Calculated properties

trigonal GaIn5P6 in P31m | PBEsol | ΔH_f: -0.23 eV/atom